Isopropoxodimethylaluminium adsorbed on a full inhibitor layer of acetylacetone (enol) (bound by Hacac + OH* → C5H7O2* + H2O; 3.6 per nm²), less one molecule per cell, on amorphous Al2O3 film surface with an areal OH density of 7.2/nm² (supercell area of 1.11 nm²) was studied in transition-state theory on HSE06-D3(BJ)//r²SCAN+rVV10 (remark: not checked against measurements; a better pose may have been missed; one patch of a glass that a learned potential made; the slab has a lower form; with estimated vibrations), where its Arrhenius activation energy of molecular desorption (250 °C) equals 1.18 eV, its log10 of the rate constant of molecular desorption in s⁻¹ (150 °C) equals 6.5, its log10 of the rate constant of molecular desorption in s⁻¹ (250 °C) equals 9.2 and its log10 of the rate constant of molecular desorption in s⁻¹ (350 °C) equals 11.0.
Within r²SCAN+rVV10, bare RuAl(110) following fluorine adsorption, 23.9 × 10¹⁴ cm⁻² F added (cell area 1.00 nm²) (remark: a rebuilt layer, which a real surface needn't reach; r2SCAN+rVV10's magnetism here may be an artefact) is found to have a mean Bader charge (added F bonded to 2 Al) of -0.89 e and a mean F-Al bond length (added F bonded to 2 Al) of 1.800 Å.
Within DFT-r2SCAN, interstitial palladium in monoclinic Ga2O3 (most stable configuration on the diffusion path) (remark: a rival form or path lies close; not checked against measurements) is found to have a lowest principal value of the elastic dipole (positive if it expands the crystal) (charge +2, Fermi level at the valence band top) of 8.5 eV, a middle principal value of the elastic dipole (positive if it expands the crystal) (charge +2, Fermi level at the valence band top) of 19.6 eV and a highest principal value of the elastic dipole (positive if it expands the crystal) (charge +2, Fermi level at the valence band top) of 27.0 eV.
the Σ3 (111)[1-10] symmetric tilt grain boundary in fcc Rh (loading along the GB normal at 0 K, no Poisson relaxation, 12-site bicrystal cell, narrowest dimension 2.7 Å, GB separation 13 Å, cutoff 450 eV, strain from clean bicrystal length L_0, σ > 0 in tension) was studied in DFT-r2SCAN (remark: not fully relaxed), where its normal stress (at 15% strain) equals 22.9 GPa.
the reaction Cu(P(CH3)3)(acac)* → Cu(P(CH3)3)* + acac* on Al-terminated θ-CuAl2(001) (acac: acetylacetonate) was studied in optB88-vdW//rev-vdW-DF2 (remark: the same calculation in rev-vdW-DF2 missed its lab check; a bond is so stretched that an adsorbate may be little more than its pieces; the barrier may be too low, as DFT didn't follow the whole path), where its activation barrier from the adsorbed reactant equals 0.19 eV.
1,3-diisopropylimidazol-2-ylidene adsorbed on methylated amorphous SiO2 as a model for SiOCH, with 2.8 Si–CH3 nm⁻² and 1.4 OH nm⁻² (supercell area of 1.45 nm²) was studied in r²SCAN+rVV10 (remark: not checked against measurements; one patch of a glass that a learned potential made; the slab may have a lower form), where its molecular adsorption energy (negative if bound) equals -0.94 eV.
Within DFT-PBEsol, wurtzite AlN with Sc on 12.5% of the cation sites (stress-free, one quasi-random Al42Sc6N48 cell, single domain) is found to have an elastic constant C11 of 340 GPa, an elastic constant C12 of 141 GPa, an elastic constant C13 of 120 GPa, an elastic constant C33 of 282 GPa and an elastic constant C44 of 103 GPa.
the hcp Ru(0001) / B32 LiAl(110) junction (layers listed bottom to top, 14:3 commensurate supercell, up to 2.2% strain, close-packed directions misaligned by 4° between successive crystals) was studied in DFT-r2SCAN (remark: this method missed its lab check; an idealized interface; a lower structure may exist), where its work of adhesion (between the lower Ru and the upper LiAl) equals 3.30 J/m².
SiI2 adsorbed on Si-terminated C49-TiSi2(021) (axes a < c < b) was studied in detailed balance with unit sticking on RPBE//rev-vdW-DF2 (remark: the same calculation in rev-vdW-DF2 missed its lab check on binding energies; an adsorbate has partly split; some starts fell apart, so it may be short-lived), where its log10 of the desorption rate constant in s⁻¹ (200 °C) equals 4.2, its log10 of the desorption rate constant in s⁻¹ (300 °C) equals 6.5 and its log10 of the desorption rate constant in s⁻¹ (400 °C) equals 8.0.
3-hexyne adsorbed on amorphous Si2N2O with 1.7 NH2, 3.4 OH and 3.4 NH per nm² (molecularly adsorbed at 0.85 per nm²) was studied in r²SCAN+rVV10 (remark: one small patch, and a learned potential made the glass; the surface is metastable, as it has a lower form), where its deformation energy of the surface equals 0.06 eV, its deformation energy of the adsorbate equals 0.01 eV, its interaction energy of the deformed adsorbate and surface equals -0.81 eV and its nonlocal dispersion term of the adsorption energy equals -0.37 eV.
Within scalar-relativistic MP2, the isolated neutral Fe–Cu diatomic system (lowest electronic state found, classical scattering, repulsive part of the potential, vs. center-of-mass energy) (remark: not checked against measurements; less sure, as one determinant describes the pair poorly) is found to have a momentum-transfer cross section (at 100 eV) of 3.24 Å², a momentum-transfer cross section (at 300 eV) of 2.00 Å², a momentum-transfer cross section (at 1000 eV) of 1.07 Å² and a momentum-transfer cross section (at 3000 eV) of 0.567 Å².
An N atom (in C6H6N; bonded to H and C, and to 2 Mo of the surface) of the adsorbed product of the step aniline → NHPh* + H* (aniline dissociates at a bond to H) on pristine molybdenum (110) substrate (at a coverage of 0.89/nm²) was studied in r²SCAN ΔSCF on r²SCAN+rVV10 geometries (remark: its lab check passed, but had no case like this; the product may have lower forms), where its core-level N 1s binding energy (from the Fermi level, calibrated to one measured line) equals 398.49 eV.
Within HSE06 + Boltzmann transport with a constant relaxation time, L12 TiIr3 in Pm-3m (r2SCAN structure) (remark: the same calculation in r2SCAN missed its lab check on Hall coefficients for a constant mean free path) is found to have an ordinary weak-field Hall coefficient at 295 K (negative if electron-like) of 2.59 ×10⁻¹⁰ m³/C.
CH3CH2CH adspecies on the Si termination of tetragonal MoSi2(112) was studied in rev-vdW-DF2, where its shortest bond from adsorbate C to surface Si equals 1.92 Å, its longest C-H bond length within the adsorbate equals 1.11 Å and its longest C-C bond length within the adsorbate equals 1.53 Å.
Titanium-site iron in anatase TiO2 in I4_1/amd (most stable configuration of each charge state) was studied in DFT-HSE06 (remark: an unsure charge correction; the supercell may bias an open shell's anisotropy; not checked against measurements), where its change in formation energy at a hydrostatic volume change of +1.5% (charge -2, Fermi level at the valence band top) equals -110 meV, its change in formation energy at +2% biaxial strain in the (001) plane (charge -2, Fermi level at the valence band top) equals -371 meV and its change in formation energy at +1% strain under uniaxial stress along [100] (charge -2, Fermi level at the valence band top) equals -68 meV.
the decomposition of the NO adsorbate to N and O adatoms on mixed Al/Rh-terminated RhAl(110) was studied in RPBE//rev-vdW-DF2, where its activation barrier from the adsorbed reactant equals 0.77 eV.